Q: What does r2SCAN give for Hf1 Ni3 P4 Pd1 Ti2 in Pm (-1% (001) biaxial strain)?
A: The longest Pd bond length in the first coordination shell is 3.021 Å and the ε⊥ (normal to the (001) plane) is 0.761 %.

Q: What does r2SCAN give for Cu1 Nb1 Pd6 in Amm2 (+3% (010) biaxial strain)?
A: The longest Pd bond length in the first coordination shell is 3.016 Å and the ε⊥ (normal to the (010) plane) is -2.251 %.

Q: What does PBEsol give for Co3 Fe5 Ni1 Pd1 in Cm (+0.75% uniaxial strain parallel to [010])?
A: The longest Pd bond length in the first coordination shell is 2.850 Å and the mean ε_trans is -0.249 %.

Task: estimate the r2SCAN result for Nb1 Pd1 Si1 in Pnma (+1.2% (010) biaxial strain).
Answer: longest Pd bond length in the first coordination shell 2.515 Å and ε⊥ (normal to the (010) plane) -1.480 %

Q: What does r2SCAN give for In1 Pd2 Sr1 in Pmma?
A: The longest Pd bond length in the first coordination shell is 3.441 Å.

Q: What does r2SCAN give for Hf5Pd in Cmmm?
A: The longest Pd bond length in the first coordination shell is 2.964 Å.

Q: What does HSE06 give for K4NiPdS4 in C2/m (-2.4% biaxial strain in the (001) plane)?
A: The longest Pd bond length in the first coordination shell is 2.366 Å and the ε⊥ (normal to the (001) plane) is 1.714 %.

Q: What does r2SCAN give for Pd1 Sn3 in Pmmn (+0.5% (001) biaxial strain)?
A: The longest Pd bond length in the first coordination shell is 2.805 Å and the ε⊥ (normal to the (001) plane) is -0.550 %.

Task: estimate the r2SCAN result for Pd5 Ru1 in C2/m (-1.6% uniaxial strain parallel to [100]).
Answer: longest Pd bond length in the first coordination shell 2.804 Å and mean ε_trans 0.564 %

Task: estimate the r2SCAN result for Ge2 Pd2 Pt1 Si1 Ti3 in Amm2 (+3% uniaxial strain parallel to [001]).
Answer: longest Pd bond length in the first coordination shell 2.528 Å and mean ε_trans -1.026 %

Task: estimate the r2SCAN result for Pd1 Pt1 Si4 V6 in Pm (-3% uniaxial strain parallel to [010]).
Answer: longest Pd bond length in the first coordination shell 2.971 Å and mean ε_trans 1.645 %

Task: estimate the PBEsol result for Co2 Cu3 Pd2 in Imm2 (+2% uniaxial strain parallel to [100]).
Answer: longest Pd bond length in the first coordination shell 2.667 Å and mean ε_trans -0.672 %

Q: What does r2SCAN give for Al1 Lu1 Pd1 in Pnma (-3% uniaxial strain parallel to [001])?
A: The longest Pd bond length in the first coordination shell is 3.060 Å and the mean ε_trans is 1.172 %.

Q: What does r2SCAN give for In4Pd6SnPb in C2/m (-0.5% biaxial strain in the (100) plane)?
A: The longest Pd bond length in the first coordination shell is 3.569 Å and the ε⊥ (normal to the (100) plane) is 0.607 %.

Task: estimate the r2SCAN result for Mn2 Ni4 Pd1 Pt1 in Pmmm (+0.75% (001) biaxial strain).
Answer: longest Pd bond length in the first coordination shell 2.625 Å and ε⊥ (normal to the (001) plane) -0.820 %

Task: estimate the PBEsol result for Al2 B2 Fe2 Pd1 in Cmmm (-0.8% (001) biaxial strain).
Answer: longest Pd bond length in the first coordination shell 2.853 Å and ε⊥ (normal to the (001) plane) 0.682 %

Q: What does r2SCAN give for Pd1 Pt1 Si2 in P2₁/m (-2% (100) biaxial strain)?
A: The longest Pd bond length in the first coordination shell is 2.929 Å and the ε⊥ (normal to the (100) plane) is 2.076 %.

Q: What does r2SCAN give for Ba2 Pd1 Rh1 Sn4 in Amm2 (+1.5% (100) biaxial strain)?
A: The longest Pd bond length in the first coordination shell is 2.787 Å and the ε⊥ (normal to the (100) plane) is -1.586 %.

Q: What does PBEsol give for Fe2 Mn1 Ni2 Pd1 in Pmmm (under 3 GPa)?
A: The longest Pd bond length in the first coordination shell is 2.589 Å and the volume change is -1.550 %.

Task: estimate the r2SCAN result for Al1 Au2 Pd3 in Cmmm.
Answer: longest Pd bond length in the first coordination shell 3.163 Å

Task: estimate the r2SCAN result for Pd1 Si2 Zr2 in Immm (under 4.5 GPa).
Answer: longest Pd bond length in the first coordination shell 2.416 Å and volume change -2.614 %

Task: estimate the r2SCAN result for B1 Ni2 Pd1 in Cmcm (-0.5% (001) biaxial strain).
Answer: longest Pd bond length in the first coordination shell 2.662 Å and ε⊥ (normal to the (001) plane) 0.739 %

Q: What does r2SCAN give for Au2 Pd6 Re1 in C2/m (+0.5% (010) biaxial strain)?
A: The longest Pd bond length in the first coordination shell is 2.952 Å and the ε⊥ (normal to the (010) plane) is -0.703 %.

Q: What does PBEsol give for MnPd4Cu3Ni in Fmm2?
A: The longest Pd bond length in the first coordination shell is 2.788 Å.

Q: What does r2SCAN give for BaPdAgBiSb in Pma2 (at 3 GPa)?
A: The longest Pd bond length in the first coordination shell is 2.804 Å and the volume change is -4.205 %.

Task: estimate the r2SCAN result for Ni2 Pd3 Pt1 Si3 in Amm2 (-0.75% (001) biaxial strain).
Answer: longest Pd bond length in the first coordination shell 2.873 Å and ε⊥ (normal to the (001) plane) 0.924 %

Task: estimate the r2SCAN result for Bi1 Pd5 in Cmme (+1.5% uniaxial strain parallel to [100]).
Answer: longest Pd bond length in the first coordination shell 3.031 Å and mean ε_trans -0.586 %

Task: estimate the r2SCAN result for Al1 Pd2 Sr2 in Fdd2.
Answer: longest Pd bond length in the first coordination shell 2.567 Å

Q: What does PBEsol give for Fe2 Pd6 V1 in Fmmm (-2% uniaxial strain parallel to [001]) (remark: doubtful)?
A: The longest Pd bond length in the first coordination shell is 2.837 Å and the mean ε_trans is 0.779 %.

Q: What does r2SCAN give for P2 Pd8 Sb1 in C2/m (-0.75% (100) biaxial strain)?
A: The longest Pd bond length in the first coordination shell is 2.489 Å and the ε⊥ (normal to the (100) plane) is 0.802 %.

Task: estimate the r2SCAN result for La4 N4 Ni1 Pd1 in Cmmm.
Answer: longest Pd bond length in the first coordination shell 2.084 Å

Task: estimate the PBEsol result for Co1 Ni4 Pd1 in C2/m (+1.5% uniaxial strain parallel to [100]).
Answer: longest Pd bond length in the first coordination shell 2.568 Å and mean ε_trans -0.523 %